compound & case & method & remark & result \\
\hline
stack of α-In2Se3-type In2S3 (fourfold side down), α-In2Se3-type In2S3 (fourfold side up) and α-In2Se3-type In2S3 (fourfold side up) (bottom to top) in AbBcA BaCcB CbAaC stacking & stacking listed bottom to top, anions in uppercase & r2SCAN+rVV10 & not checked against measurements; rough, as the gap is nearly or fully closed & interlayer binding energy (per interface) 16.14 meV/Å²; electrostatic potential step (vacuum above minus below) 1446.8 mV; out-of-plane 2D polarization (positive upward) 12.81 pC/m \\
a 5-layer stack of WS2 in AbA BcB CaC AcA BaB stacking & sites lettered from the bottom, anions in capitals & LDA & not checked against measurements; the LDA lacks long-range dispersion & interlayer binding energy (per interface) 12.25 meV/Å² \\
a bilayer of MoSSe (Se-Mo-S from the bottom) on WSe2 sliding from AbA BaB to AbA CbC stacking & sites lettered from the bottom, anions in capitals, strained to a common lattice & r2SCAN+rVV10 & not checked against measurements & interlayer binding energy (in AbA BaB stacking) 21.90 meV/Å²; sliding barrier (out of AbA BaB stacking) 26.35 meV per unit cell; sliding barrier per area (out of AbA BaB stacking) 2.847 meV/Å²; sliding barrier (out of AbA CbC stacking) 2.99 meV per unit cell; peak interlayer shear stress (out of AbA BaB stacking) 587 MPa \\
1L-WS2 on polar 1L-Ga2S3 (α-In2Se3 type) & 2×2/√3×√3 interface, twist θ = 30°, polar sheet strained to commensurability, its P toward WS2, contact on its CN = 4 side & r2SCAN+rVV10 & not checked against measurements & interlayer binding energy 14.91 meV/Å²; interlayer spacing between the facing atomic planes 3.430 Å; electrostatic potential step (vacuum above minus below) 1.476 V; electron transfer from the polar layer to WS2 1.30 ×10¹² cm⁻² \\
a bilayer of α-In2Se3 (fourfold side down) on α-In2Se3 (fourfold side up) sliding from AcBbA BcCaB to AcBbA CaAbC stacking & sites lettered from the bottom, anions in capitals & optB86b-vdW & not checked against measurements; a layer's own planes slip at some shifts, so it may keep its form only by symmetry; sensitive to the choice of valence shells & interlayer binding energy 18.78 meV/Å²; peak interlayer shear stress 317 MPa \\
stack of α-In2Se3-type Ga2Se3 (fourfold side down), α-In2Se3-type Ga2Se3 (fourfold side up) and α-In2Se3-type Ga2Se3 (fourfold side up) (bottom to top) in AbBcA BaCcB CbAaC stacking & stacking listed bottom to top, anions in uppercase & rev-vdW-DF2 & not checked against measurements; rough, as the gap is nearly or fully closed & interlayer binding energy (per interface) 17.02 meV/Å²; electrostatic potential step (vacuum above minus below) 846.6 mV; out-of-plane 2D polarization (positive upward) 7.496 pC/m \\
a 5-layer stack of WSe2 in AbA BcB CaC BcB CaC stacking & sites lettered from the bottom, anions in capitals & r2SCAN+rVV10 & not checked against measurements & interlayer binding energy (per interface) 21.88 meV/Å² \\
bilayer heterojunction with a HfS2 top layer and a polar CuInP2S6 bottom layer & √3×√3/1×1 supercell, twist angle 30°, polar layer strained to match, its polarization pointing away from HfS2, which is on its Cu-free side & optB86b-vdW & not checked against measurements & interlayer binding energy 20.37 meV/Å²; interlayer spacing between the facing atomic planes 3.040 Å; electrostatic potential step (vacuum above minus below) -0.461 V \\